crystal & symmetry & functional & remark & formation energy from the elements [eV/atom] & expt. \\
\hline
Ag$_3$TiF$_7$ & Cm, #8 & r2SCAN+D3(BJ)+SOC & doubtful: it includes the strain energy of another functional's geometry & -2.29 & - \\
LN-type zinc tin trioxide & - & DFT (LDA) & doubtful: it includes the strain energy of another functional's geometry & -1.87 & - \\
WMoRu$_2$ & Cmmm, #65 & hybrid DFT (HSE06) & doubtful: it includes the strain energy of another functional's geometry & 0.09 & - \\
Cd2Hg4Se3S3 & P1 & DFT (LDA) & - & -0.35 & - \\
Ra$_3$Sr$_3$Te$_2$O$_4$ & P$\bar{1}$, #2 & DFT (r2SCAN) & - & -2.39 & - \\
SrFeRhP$_2$ & I$\bar{4}$m2, #119 & DFT (r2SCAN) & - & -0.89 & - \\
Mg$_5$CdS$_2$Se$_4$ & P1, #1 & DFT (PBEsol) & - & -1.16 & - \\
NiCu$_5$Sn$_2$ & Amm2, #38 & DFT (r2SCAN) & - & 0.00 & - \\
SrB$_2$SiO$_6$ & R$\bar{3}$, #148 & DFT (PBEsol) & - & -2.76 & - \\
HfAu$_5$Al & P4/mmm, #123 & hybrid DFT (HSE06) & doubtful: it includes the strain energy of another functional's geometry & -0.28 & - \\
Cs2Na3LiSbAs & Pm & DFT (LDA) & - & -0.47 & - \\
AgGa$_3$As$_2$S$_2$ & P$\bar{4}$m2, #115 & MS2 & doubtful: it includes the strain energy of another functional's geometry & -0.38 & - \\
KGaTe$_2$ & I$\bar{4}$2d, #122 & DFT (PBEsol) & - & -0.63 & - \\
CaZn$_2$SnSi & I$\bar{4}$m2, #119 & SevenNet-0 (machine-learned potential) & - & -0.23 & - \\
ZrNi$_2$In & P6$_3$/mmc, #194 & DFT (PBEsol) & - & -0.43 & - \\
Pb2AlTaO6 & R-3 & DFT (PBEsol) & - & -2.28 & - \\
SrLa$_2$Se$_2$F$_4$ & I4/mmm, #139 & DFT (PBEsol) & - & -3.33 & - \\
Mg$_2$LaScMn$_4$Al$_2$ & C222, #21 & AM05 & - & 0.19 & - \\
HfSH$_2$ & R3m, #160 & DFT (LDA) & - & -1.11 & - \\
LuRu$_2$B$_2$ & I4/mmm, #139 & hybrid DFT (HSE06) & - & -0.62 & - \\
FeRh2Sb & I4/mmm & TM & doubtful: it includes the strain energy of another functional's geometry & -0.33 & - \\
Zr2PdN & R3m & OFR2 & - & -1.19 & - \\
TiMoSe$_3$Te & P3m1, #156 & r2SCAN+rVV10 & - & -0.84 & - \\
BaHN & I4mm, #107 & PET-OMAD-S (machine-learned potential) & - & -0.66 & BaHN (Fm-3m): formation enthalpy = -225 kJ/mol (298 K) \\
Hf5Sc3In & Fmm2 & hybrid DFT (HSE06) & - & -0.01 & - \\
Sn4As7N & R3 & hybrid DFT (HSE06) & - & 0.17 & - \\
La$_2$InTe & Cmcm, #63 & DFT (PBEsol) & - & -1.05 & - \\
AgCuF$_6$ & R$\bar{3}$, #148 & hybrid DFT (HSE06) & - & -1.19 & - \\
BaAlGaB$_2$O$_7$ & R3, #146 & DFT (r2SCAN) & - & -2.79 & - \\
Li$_2$CdZnP$_2$ & R3m, #160 & DFT (LDA) & - & -0.47 & - \\
NbMo$_3$CN$_3$ & P3m1, #156 & AM05 & doubtful: it includes the strain energy of another functional's geometry & -0.63 & - \\
Ti$_2$HfVGe$_2$ & P$\bar{4}$m2, #115 & vdW-DF3-opt2 & - & -0.51 & - \\